First-principles data

| crystal | space group | functional | B_c(0 K) [mT] |
|---|---|---|---|
| pyrite-type gold diantimonide | - | derived from Eliashberg theory (on r2SCAN's linear response, with PBEsol's spin-orbit correction) | 1 |
| Bi1 S2 Sc4 | #63 | derived from Eliashberg theory (on r2SCAN's linear response, with PBEsol's spin-orbit correction) | 0 |
| Ba1 Li3 Sn2 | #12 | derived from Eliashberg theory (on r2SCAN's linear response, with PBEsol's spin-orbit correction) | 0 |